{"formula": "In-Ga-Zn oxide (amorphous, 1:3:2 metal atomic ratio)", "case": "Ga atom (bonded to 5 O; 3.81 Å from the defect) at an O vacancy holding two H (charge +2; as one H on metal and a hydroxyl; the missing O was bonded to 2 Ga and 2 Zn; nearest metals Zn at 1.5 Å, Ga at 1.9 Å, Zn at 2.2 Å, Ga at 2.3 Å and Ga at 3.3 Å)", "xc": "HSE06 on r2SCAN geometries", "remark": "such values missed their lab check; a learned potential made the glass", "⁷¹Ga NMR quadrupolar coupling parameter C_Q [MHz]": -21.3}
{"formula": "cubic diamond (C)", "case": "Be(C)–O(C), charge +1, spin 1/2, about Cs symmetry, nucleus: O with 3 C at 1.59 to 1.61 Å and 1 Be at 1.64 Å, part of the defect, 2.73 Å from the atom with the most spin", "xc": "r2SCAN on HSE06 geometries", "oxygen-17 quadrupole coupling constant (QCC) [MHz]": 8.30, "∫(ρ↑ − ρ↓) dV over the atom's Voronoi cell [electrons]": 0.007}